| formula | symmetry | method | result |
|---|---|---|---|
| monoclinic In1 O11 P3 Pb2 | P21/c, #14 | r2SCAN | slope of E_g versus pressure 19.8 meV/GPa; calculated band-gap deformation potential dE_g/d ln V -1.09 eV; bulk modulus B 55.1 GPa |
| monoclinic CuHPO3·2H2O | P21/c, #14 | r²SCAN+rVV10 | mean atoms-in-molecules (AIM) basin volume for Cu 9.4 Å³; mean atoms-in-molecules (AIM) basin volume for H 3.2 Å³; mean atoms-in-molecules (AIM) basin volume for P 3.7 Å³; mean atoms-in-molecules (AIM) basin volume for O 15.0 Å³ |
| monoclinic potassium sodium uranium chloride K2NaUCl6 | P21/c, #14 | r²SCAN+U | calculated smallest valence-to-conduction band separation at the same k-point 2.65 eV; calculated electronic band gap E_g with SOC included 2.46 eV |
| BaSn3S4 | Pm | r²SCAN+rVV10 | G 22.6 GPa; Young's modulus E 57.0 GPa; Poisson ratio (ν) 0.26; mass density 4.89 g cm⁻³; bulk modulus B 38.4 GPa; universal anisotropy 1.2 |
| monoclinic sodium cobalt fluoride NaCoF4 | P21/c, #14 | r²SCAN+U | m_h at 3° to [001] 9.1 m_e; effective hole mass parallel to b 37 m_e |
| CsNaPbS2 | C2/m | r²SCAN+rVV10 | ⟨q_Bader⟩(Cs) 0.79 e; ⟨q_Bader⟩(Na) 0.82 e; ⟨q_Bader⟩(Pb) 0.89 e; ⟨q_Bader⟩(S) -1.26 e |
| trigonal Cr1 O6 Tb1 Te1 | P-31c, #163 | r²SCAN+U | electric field gradient V_zz at O 9.71 ×10²¹ V/m²; η_Q(O) 0.70; absolute value of eQV_zz/h at the oxygen nucleus 6.01 MHz; highest pure quadrupole resonance frequency of oxygen 1.67 MHz |
| trigonal lithium samarium antimonide Li3SmSb2 | P-3m1, #164 | r2SCAN | formation energy -1.0 eV/atom |
| Ag2MnSiS4 | I-42m | r2SCAN | K_0 64 GPa |
| orthorhombic Ag1 F4 H2 Rb1 | I222, #23 | HSE06 | calculated smallest valence-to-conduction band separation at the same k-point 4.97 eV; calculated electronic band gap E_g with SOC included 4.66 eV |
| Cu6IO8Br | Fm-3m | r²SCAN shifted to the HSE06 gap | refractive index extrapolated to infinite wavelength 2.49; high-frequency dielectric constant ε_∞ 6.18; n(589 nm) 2.65; ν_d 10; direct-transition absorption onset at α = 1 × 10⁴ cm⁻¹ 2.92 eV; calculated onset energy in excess of the band gap E_g 0.09 eV |
| orthorhombic intermetallic LaPd5 | Cmmm, #65 | r2SCAN | plasma frequency 3.76 eV; square root of the mean-square Fermi velocity 5.11 ×10⁵ m/s; λ × ρ_0 19.4 ×10⁻¹⁶ Ω m²; minimum plasma energy ħω_p 3.63 eV; maximum plasma frequency 3.92 eV; product of bulk resistivity and mean free path (ρ_0λ) along the optimal axis 17.7 ×10⁻¹⁶ Ω m² |